DFT results

dissociative ionization of gas-phase HfFCl₃ by electron impact to give HfFCl₂⁺ + Cl + 2e⁻ was studied in ωB97M-V//ωB97X-D3(BJ) (remark: not checked against measurements), where its thermodynamic threshold energy at 0 K equals 13.11 eV.
the gas-phase dissociative ionization e⁻ + MoCl2(NCMe)2 → MoCl(NCMe)2⁺ + Cl + 2 e⁻ (NCMe: acetonitrile) was studied in r2SCAN-D4//ωB97X-D3(BJ) (remark: not checked against measurements), where its thermodynamic threshold energy at 0 K equals 9.67 eV.
the gas-phase ion-pair formation e⁻ + Te(tBu)F → TeF⁻ + tBu⁺ + e⁻ was studied in B2GP-PLYP-D3(BJ)//ωB97X-D3(BJ) (remark: not checked against measurements), where its thermodynamic threshold energy at 0 K equals 6.76 eV.
the gas-phase ion-pair formation e⁻ + RuF2(CO)4 → RuF(CO)4⁺ + F⁻ + e⁻ was studied in PBE0-D3(BJ)//ωB97X-D3(BJ) (remark: not checked against measurements), where its thermodynamic threshold energy at 0 K equals 8.16 eV.